formula & symmetry & system & functional & remark & computed band gap [eV] \\
\hline
V$_{10}$SrO$_{15}$ & Cmce, no. 64 & +2% uniaxial strain along [010] & HSE06 & doubtful & 0.33 \\